| crystal | case | functional | remark | surface preparation energy (distortion to the adsorption geometry) [eV] | adsorbate strain energy (distortion/interaction analysis) [eV] | interaction energy between the deformed adsorbate and the deformed surface [eV] | ΔEc,nl on adsorption (nonlocal dispersion term) [eV] |
|---|---|---|---|---|---|---|---|
| pyridine adsorbed on amorphous SiO2 with 4.1 OH per nm² | 0.69 intact molecules per nm² | r²SCAN+rVV10 | one small patch, and a learned potential made the glass; the surface is metastable, as it has a lower form | 0.26 | 0.01 | -1.44 | -0.33 |
| trisilylamine adsorbed on chlorinated monoclinic HfO2(-111), with 2.3 terminal Cl and 6.9 bridging Cl per nm² | 0.76 intact molecules per nm² | r²SCAN+rVV10 | - | 0.00 | 0.01 | -0.45 | -0.33 |